{"compound": "monoclinic ZrTeS", "space_group": "#6", "method": "r²SCAN+rVV10", "real permittivity ε′ at 633 nm": 7.9, "imaginary part of the dielectric function at 633 nm": 9.6}
{"compound": "tetragonal BaGaAlSe4", "space_group": "#125", "method": "r²SCAN+rVV10 shifted to the HSE06 gap", "static refractive index n(0)": 2.30, "high-frequency dielectric constant": 5.30, "index of refraction at 589 nm": 2.42, "optical birefringence (λ → ∞)": 0.120, "optical birefringence at 589 nm": 0.144, "Abbe number": 15}
{"compound": "orthorhombic Cd(NO3)2·4H2O", "space_group": "#43", "observed": "formation enthalpy = -394.02 kcal/mol for Cd(NO3)2(H2O)4 (298 K)", "method": "r²SCAN+rVV10", "enthalpy of formation [eV/atom]": -0.9}
{"compound": "orthorhombic Cs3Sn2Br4Cl3", "space_group": "#71", "method": "hybrid DFT (HSE06)", "calculated minimum direct energy gap [eV]": 1.42, "calculated band gap with SOC [eV]": 1.27, "calculated SOC-corrected minimum direct gap [eV]": 1.27}
{"compound": "orthorhombic Cs3Ca2H7", "space_group": "#65", "method": "r²SCAN+rVV10", "CBM effective mass [m₀]": 0.64}
{"compound": "cubic NbNiRhIn", "space_group": "#216", "method": "DFT (r2SCAN)", "remark": "elastically unstable", "second-order elastic constant C11 [GPa]": 150, "second-order elastic constant C12 [GPa]": 213, "second-order elastic constant C44 [GPa]": 78.5}
{"compound": "tetragonal Cs2PdAuBr6", "space_group": "#139", "method": "r²SCAN+rVV10", "g(E_F) [per eV per atom]": 0.16}
{"compound": "orthorhombic La3Ti2TaO11", "space_group": "#26", "method": "DFT (r2SCAN)", "m*_DOS (electrons) [m₀]": 2.4, "effective density of states at the conduction band edge at room temperature [cm⁻³]": 9.1e+19, "CB1–CB2 separation [eV]": 0.03, "hole effective mass m_h* [m₀]": 4.5, "m*_DOS,h [m₀]": 9.8, "VB effective density of states at room temperature [cm⁻³]": 7.7e+20}
{"compound": "monoclinic NaMnICl2", "space_group": "#11", "method": "r²SCAN+U+rVV10", "valence-band separation E_v1 − E_v2 within the VBM spin channel [eV]": 0.17}
{"compound": "orthorhombic CsNaPdAs2", "space_group": "#63", "method": "r²SCAN+rVV10", "enthalpy of formation [eV/atom]": -0.6}
{"compound": "orthorhombic OsI2F2", "space_group": "#65", "method": "r²SCAN+rVV10", "average Bader volume of Os [Å³]": 15.7, "average Bader volume of I [Å³]": 35.2, "average Bader volume of F [Å³]": 15.3}
{"compound": "orthorhombic RbAuUSe3", "space_group": "#63", "method": "r²SCAN+rVV10 shifted to the HSE06 gap", "static refractive index n(0)": 2.51, "high-frequency dielectric constant": 6.32, "index of refraction at 589 nm": 2.86, "optical birefringence (λ → ∞)": 0.336, "optical birefringence at 589 nm": 0.738, "direct absorption onset at α = 1 μm⁻¹ [eV]": 2.20}
{"compound": "tetragonal Sr4YZn5", "space_group": "#123", "method": "DFT (r2SCAN)", "hyperbolic window width [eV]": 0.00, "mean imaginary part of the interband dielectric function from 800 to 2500 nm": 30}
{"compound": "cubic NiPdCuSb", "space_group": "#216", "method": "DFT (r2SCAN)", "imaginary part of the interband dielectric function at 0.5 eV": 23, "imaginary part of the interband dielectric function at 0.75 eV": 6.7, "imaginary part of the interband dielectric function at 1 eV": 3.6, "imaginary part of the interband dielectric function at 1.25 eV": 4.9, "imaginary part of the interband dielectric function at 1.5 eV": 7.9, "imaginary part of the interband dielectric function at 2 eV": 8.0}
{"compound": "orthorhombic VFe4Rh", "space_group": "#65", "method": "DFT (r2SCAN)", "L* value": 79, "CIE a*": 2, "b* value": -4, "chroma C*": 5}
{"compound": "monoclinic Rb5PaSe5", "space_group": "#12", "method": "r²SCAN shifted to the HSE06 gap with spin–orbit coupling", "static refractive index n(0)": 2.05, "high-frequency dielectric constant": 4.19, "index of refraction at 589 nm": 2.26, "optical birefringence (λ → ∞)": 0.043, "optical birefringence at 589 nm": 0.211, "direct absorption onset at α = 1 μm⁻¹ [eV]": 2.37}
{"compound": "hexagonal HfNiZn", "space_group": "#189", "method": "DFT (r2SCAN)", "real permittivity ε′ at 633 nm": 10, "imaginary part of the dielectric function at 633 nm": 26}
{"compound": "Tl2Mg3Cl8", "space_group": "C2/m", "method": "r²SCAN+rVV10", "E(VB) − E(VB−1) [eV]": 0.35}
{"compound": "HfZrNi10", "space_group": "Pmmm", "method": "DFT (r2SCAN)", "total spin magnetic moment with spin-orbit coupling [μB per formula unit]": 3.14}
{"compound": "tetragonal Rb2AcTa2O7", "space_group": "#139", "method": "DFT (r2SCAN)", "5d orbital population per Ta atom (occupied states)": 2.5, "occupied Ta 5d band center relative to the Fermi level [eV]": -6.86, "2p orbital population per O atom (occupied states)": 4.9, "occupied O 2p band center relative to the Fermi level [eV]": -6.39}
{"compound": "Pd12Te", "space_group": "P-1", "method": "DFT (r2SCAN)", "g(E_F) [per eV per atom]": 1.09}
{"compound": "tetragonal CaTiIr2Al", "space_group": "#119", "method": "DFT (r2SCAN)", "mean Bader charge on calcium atoms [e]": 1.42, "mean Bader charge on titanium atoms [e]": 1.43, "mean Bader charge on iridium atoms [e]": -2.37, "mean Bader charge on aluminum atoms [e]": 1.90}
{"compound": "trigonal BaRuVO6", "space_group": "#149", "method": "DFT (r2SCAN)", "5p orbital population per Ba atom (occupied states)": 5.9, "centroid of the occupied Ba 5p PDOS (E_VBM = 0) [eV]": -10.92, "4d orbital population per Ru atom (occupied states)": 5.5, "centroid of the occupied Ru 4d PDOS (E_VBM = 0) [eV]": -4.33, "3d orbital population per V atom (occupied states)": 2.8, "centroid of the occupied V 3d PDOS (E_VBM = 0) [eV]": -4.11}
{"compound": "Ag8TiSe6", "space_group": "Pmn21", "method": "hybrid DFT (HSE06)", "calculated minimum direct energy gap [eV]": 1.31, "calculated band gap with SOC [eV]": 1.29}